First-principles data

Crystal & Space group & Functional & Remark & Result \\
\hline
LiGaSeS & I212121 & rev-vdW-DF2 & - & direction-averaged hole mass m$_{h}$ (harmonic mean) 0.516 m_e; mixing energy relative to LiGaS$_{2}$ and LiGaSe$_{2}$ in the I$\bar{4}$2d structure 4.626 meV/atom \\
orthorhombic BeCdSe$_{2}$ & Pmc2$_{1}$, no. 26 & OFR2 & - & direction-averaged hole mass m$_{h}$ (harmonic mean) 0.410 m_e \\
In2GeI4 & C2/m & DFT (PBEsol) & - & direction-averaged hole mass m$_{h}$ (harmonic mean) 0.343 m_e; Voigt–Reuss–Hill shear modulus 7.26 GPa; Hill-averaged Young's modulus 18.76 GPa; VRH Poisson's ratio 0.291; aggregate compressional wave velocity V$_{P}$ 2.135 km s⁻¹ \\
monoclinic Ge$_{2}$InO$_{7}$Y & C2, no. 5 & DFT (PBEsol) & - & direction-averaged hole mass m$_{h}$ (harmonic mean) 1.375 m_e; Voigt–Reuss–Hill shear modulus 41.65 GPa; Hill-averaged Young's modulus 112.6 GPa; frequency of the highest optical mode at Γ in the computed cell 882.5 cm^-1; VRH Poisson's ratio 0.352; aggregate compressional wave velocity V$_{P}$ 5.925 km s⁻¹ \\
rhombohedral Cl$_{6}$GaLuRb$_{2}$ & R$\bar{3}$, no. 148 & DFT (PBEsol) & doubtful & direction-averaged hole mass m$_{h}$ (harmonic mean) 0.812 m_e \\
rhombohedral CdO$_{6}$TeZn$_{2}$ & R3, no. 146 & PBEsol+D3 & doubtful & direction-averaged hole mass m$_{h}$ (harmonic mean) 1.807 m_e \\
tetragonal ordered Cs$_{1.5}$Rb$_{0.5}$Te & P$\bar{4}$m2, no. 115 & r2SCAN meta-GGA & - & direction-averaged hole mass m$_{h}$ (harmonic mean) 2.072 m_e \\
tetragonal Br$_{5}$ClPtTl$_{2}$ & I4mm, no. 107 & WC & doubtful & direction-averaged hole mass m$_{h}$ (harmonic mean) 0.972 m_e \\
K2TiWN4 & I-4 & r2SCAN-L & - & direction-averaged hole mass m$_{h}$ (harmonic mean) 0.954 m_e \\
Ca2HgO3 & R-3m & SCAN+rVV10 & - & direction-averaged hole mass m$_{h}$ (harmonic mean) 1.141 m_e \\
tetragonal ordered Al$_{0.8}$In$_{0.2}$P$_{0.8}$Sb$_{0.2}$ & I$\bar{4}$, no. 82 & DFT (PBEsol) & - & direction-averaged hole mass m$_{h}$ (harmonic mean) 0.292 m_e; Voigt–Reuss–Hill shear modulus 38.96 GPa; Hill-averaged Young's modulus 99.60 GPa; second-order elastic constant C$_{11}$ 118.4 GPa; second-order elastic constant C$_{12}$ 48.27 GPa; second-order elastic constant C$_{13}$ 57.58 GPa \\
tetragonal F$_{6}$Fr$_{3}$La & I4/m, no. 87 & r2SCAN+D3(BJ) & - & direction-averaged hole mass m$_{h}$ (harmonic mean) 1.335 m_e \\
monoclinic As$_{4}$Ca$_{2}$In$_{2}$Sr & C2/m, no. 12 & r2SCAN meta-GGA & doubtful & direction-averaged hole mass m$_{h}$ (harmonic mean) 0.293 m_e \\
monoclinic ordered Sn$_{0.5}$Ge$_{0.5}$S & Pm, no. 6 & mBEEF & - & direction-averaged hole mass m$_{h}$ (harmonic mean) 0.343 m_e \\
monoclinic As$_{3}$PS$_{6}$ & Pm, no. 6 & r2SCAN meta-GGA & - & direction-averaged hole mass m$_{h}$ (harmonic mean) 0.559 m_e \\
monoclinic CsLiS$_{2}$Sn & C2/m, no. 12 & DFT (PBEsol) & - & direction-averaged hole mass m$_{h}$ (harmonic mean) 1.786 m_e; Voigt–Reuss–Hill shear modulus 7.95 GPa; Hill-averaged Young's modulus 20.37 GPa; frequency of the highest optical mode at Γ in the computed cell 425.0 cm^-1; VRH Poisson's ratio 0.282; aggregate compressional wave velocity V$_{P}$ 2.608 km s⁻¹ \\